Simulation summary

[PBEsol] TiNb₅Co₄Ni₂ (Imm2, orthorhombic): lattice constant a = 4.169 Å, lattice constant b = 11.94 Å, lattice constant c = 6.525 Å, density = 8.852 g/cm³, mean distance to the nearest neighbour = 2.483 Å
[r²SCAN] W2Mo2CrC5 (Amm2), -3% biaxial strain in the (001) plane: density of states within about 0.2 eV of the Fermi level = 0.186 states/eV per atom, mean in-plane stress, positive in tension = -28.37 GPa
[HSE06] YScCu₂O₂Se₂ (P4mm, tetragonal): calculated smallest direct gap = 2.320 eV
[PET-MAD-S 1.6 (machine-learned potential)] CuTi4Al5 (P4/mmm): shear modulus (Hill average) = 69.07 GPa, Young's modulus (Hill average) = 172.7 GPa, elastic constant C11 = 209.0 GPa, elastic constant C12 = 45.86 GPa, elastic constant C13 = 92.59 GPa, elastic constant C33 = 155.9 GPa
[HSE06+D3] InSe (indium monoselenide) (C2/m, monoclinic), (100) biaxial strain, ε_∥ = -1.5%, ε_⊥ = 0: mean distance to the nearest neighbour = 2.650 Å, shortest distance from Se to its first shell of neighbours = 2.650 Å, longest distance from Se to its first shell of neighbours = 2.673 Å
[rVV10] C₄H₃BrN₂ (P2₁/c, monoclinic), P = 6 GPa: lowest optical phonon at the zone centre (negative if imaginary) = 36.56 cm⁻¹
[RPA@r2SCAN] InBPSb (Pmmm, orthorhombic) (remark: doubtful: it includes the strain energy of another functional's geometry): formation energy = 0.89 eV per atom
[MACE-MPA-0 (machine-learned potential)] Sc₂Pd₃Ag (P4mm, tetragonal), biaxial ε_∥ = -2%, (001) plane: volume = 17.4 Å³ per atom
[PBEsol+DMFT] LaRuCoSi2 (I-4m2): calculated band gap = 0.00 eV
[r²SCAN] CaAg₂GeS₄ (I4̄2m, tetragonal), ε_[001] = -1%, uniaxial: energy relative to the unstrained cell = 0.431 meV/atom, uniaxial stress, positive in tension = -0.555 GPa
[MS2] Sr₂LaTaO₆ (R3̄, rhombohedral) (remark: doubtful: it includes the strain energy of another functional's geometry): formation energy = -3.12 eV per atom
[CHGNet 0.3.0 (machine-learned potential)] Y3RhAgPdGa3 (P-6): volume = 20.5 Å³ per atom